compound & space group & case & theory & remark & result \\
\hline
O5V2 & Cc & O-site C (C_O), Wyckoff position 4a (0.39, 0.24, 0.61) & HSE06 & - & ε(4+/3+) − Ev 1.58 eV; Ec − ε(4+/3+) 1.39 eV \\
O6Sc2W & P4_2/mnm & neutral W monovacancy (V_W), W-rich conditions & r²SCAN & - & ΔEf 16.1 eV \\
BiGaO6Te & P312 & Bi-site Pb (Pb_Bi) & r²SCAN with HSE06 band edges & - & zero-phonon transition energy for electron capture by the q = 0 defect 2.58 eV; reorganisation energy λ for electron capture by a centre of charge 0 0.66 eV; average phonon energy for electron capture in charge state 0 70 meV; lower limit of the Huang-Rhys parameter for electron capture at q = 0 9.4; classical ΔEb for nonradiative electron capture at charge 0 1.41 eV; luminescence band maximum for radiative capture of an electron by the defect with charge 0 1.92 eV \\
AgLaSTe & R-3m & (10-14)-oriented surface, AgS termination above LaTe & r²SCAN+rVV10 & - & out-of-plane displacement of outer silver atoms (positive away from the slab centre) -1.18 Å; out-of-plane displacement of outer sulfur atoms (positive away from the slab centre) 0.12 Å \\
CoPW & Pnma & dilute limit of Sn doping & r²SCAN & it replaces P; with a chemical potential of -0.88 eV for the replaced atom & heat of solution with respect to the pure elemental solute 3.07 eV \\
SnS2 & Fd-3m & Cl on S's site & HSE06 & - & ε(+/0) − Ev 2.03 eV; Ec − ε(+/0) 0.04 eV \\
quadruple perovskite Cu3Fe4O12Y & Im-3 & - & r²SCAN+U & - & minimum Cu–O interatomic distance 1.86 Å; minimum Fe–O interatomic distance 1.99 Å; minimum Y–O interatomic distance 2.58 Å \\
Cr3InTe8V & R3m & (0001)-oriented surface, In termination above 4 Te & r²SCAN+rVV10 & - & work function φ 5.4 eV \\
Ruddlesden–Popper NaNdO4Ti & P4/nmm & Nd-site Zr (Zr_Nd), growth conditions most conducive to defect formation & r²SCAN with HSE06 band edges & further charges may be stable; The perfect crystal gains by a distortion that a defect or a carrier set off in another calculation, so it is probably unstable at 0 K, and these numbers are for the undistorted form & defect formation energy at mid-gap -0.83 eV \\
C4H8Li2O8 & P-1 & (0 1 2)-oriented surface, CHO2 termination above LiC2H3O & r²SCAN+rVV10 & - & occupied surface-state energy referenced to the valence band top 2.37 eV; depth of empty surface states below the conduction band minimum 1.14 eV; tensile surface stress τ averaged over in-plane directions -0.1 N/m \\
B3C2Y2 & Cmmm & (1 1 1)-oriented surface, B termination above YC & r²SCAN & - & out-of-plane displacement of outer boron atoms (positive away from the slab centre) -0.33 Å \\
β-Mg2Si & - & Mg-site Sc (Sc_Mg), growth conditions most conducive to defect formation & r²SCAN with HSE06 band edges & further charges may be stable & defect formation energy at mid-gap 0.41 eV \\
BeCe3CrS7 & P6_3 & (10-10)-oriented surface, S termination above 2 Cr & r²SCAN & - & work function φ 5.2 eV \\
Cu2O3Si & Imm2 & (0 5 1)-oriented surface, CuO termination above half a layer of O and Si, from the bulk band edges & HSE06 & - & ionization potential 6.4 eV \\
InOSr3 & Pm-3m & (1 1 1)-oriented surface, Sr3In termination above O and, on the other side, O termination above Sr3In & r²SCAN+rVV10 & - & mean surface energy γ 0.97 J m-2; average isotropic surface stress (positive = tensile) -0.5 N/m \\
ordered Hf0.5Zr0.5O2 & P-1 & Zr self-interstitial (Zr_i) & HSE06 & further charges may be stable & ε(4+/3+) − Ev 2.85 eV; Ec − ε(4+/3+) 2.58 eV; ε(3+/2+) − Ev 3.61 eV; Ec − ε(3+/2+) 1.82 eV; ε(2+/+) − Ev 3.99 eV; Ec − ε(2+/+) 1.44 eV \\